| formula | symmetry | observed | theory | r2SCAN band gap with spin-orbit coupling [eV] |
|---|---|---|---|---|
| K2USnO6 | Fm-3m | - | r2SCAN + SOC | 1.90 |
| Rb2NiP2 | Cmcm | - | r2SCAN + SOC | 0.71 |
| Rb₄CeO₄ | No. 2 | - | r2SCAN + SOC | 2.25 |
| CdGaAlS₄ | No. 82 | - | r2SCAN + SOC | 2.97 |
| In2TeS4 | I4/m | - | r2SCAN + SOC | 1.89 |
| HgInSeI | No. 156 | - | r2SCAN + SOC | 0.89 |
| ScSe₂ | No. 12 | - | r2SCAN + SOC | 0.39 |
| Cs₆CaF₈ | No. 148 | - | r2SCAN + SOC | 6.18 |
| Na₂SnF₄ | No. 15 | - | r2SCAN + SOC | 4.64 |
| SnGe₃Se₄ | No. 6 | - | r2SCAN + SOC | 0.96 |
| LiNbO₃ | No. 15 | LiNbO3 (R3c): band gap = 4.0 eV (approximate) | r2SCAN + SOC | 4.08 |
| Na2CuAlAs2 | Ibam | - | r2SCAN + SOC | 1.11 |
| CaCeN₂ | No. 141 | - | r2SCAN + SOC | 1.44 |
| C₁₉H₁₅FeNO₃ | No. 2 | - | r2SCAN + SOC | 1.25 |
| LiClO₄·3H₂O | No. 186 | - | r2SCAN + SOC | 6.42 |
| Li₄RaB₂N₄ | No. 15 | - | r2SCAN + SOC | 3.21 |